Task: estimate the PBEsol result for a sheet of HfSe2.
Answer: electron affinity χ 5.0 eV

Task: estimate the LDA result for K2SnCl6 (potassium hexachlorostannate(IV)) [Fm-3m, No. 225] (+1.2% axial strain in the [110] direction).
Answer: effective mass of electrons 0.37 m_e

Task: estimate the PET-OMat-S (machine-learned potential) result for PtNi2Si6 [I4/mmm] (at 4.5 GPa).
Answer: mean atomic volume 14 Å³/atom

Task: estimate the PBEsol result for HfZr3O8 [Cmmm].
Answer: effective mass of electrons 0.79 m_e